{"compound": "trigonal VNpCsCl₆", "space_group": "P312", "method": "r2SCAN+U", "Cs 5p PDOS per atom integrated over occupied states": 6.0, "cesium 5p band centre (filled states only, valence band top at zero) [eV]": -8.08, "Np 6d PDOS per atom integrated over occupied states": 1.6, "Np 5f PDOS per atom integrated over occupied states": 4.2, "neptunium 5f band centre (filled states only, valence band top at zero) [eV]": -0.39, "V 3d PDOS per atom integrated over occupied states": 3.6}
{"compound": "Hf3TiRh2", "space_group": "P4/mmm", "method": "DFT-r2SCAN", "second-order elastic constant C11 [GPa]": 222, "second-order elastic constant C12 [GPa]": 131, "second-order elastic constant C13 [GPa]": 112, "second-order elastic constant C33 [GPa]": 234, "second-order elastic constant C44 [GPa]": 55.7, "second-order elastic constant C66 [GPa]": 66.5}
{"compound": "triclinic C₇H₈N₆O₂S", "space_group": "P1̄", "method": "r2SCAN+rVV10", "second-order elastic constant C11 [GPa]": 23.1, "second-order elastic constant C12 [GPa]": 13.8, "second-order elastic constant C13 [GPa]": 17.6, "second-order elastic constant C22 [GPa]": 22.8, "second-order elastic constant C23 [GPa]": 15.7, "second-order elastic constant C33 [GPa]": 40.4}
{"compound": "orthorhombic Pt₆Ni₅Hf", "space_group": "Cmmm", "method": "DFT-r2SCAN", "total magnetic moment per atom [μB/atom]": 0.43}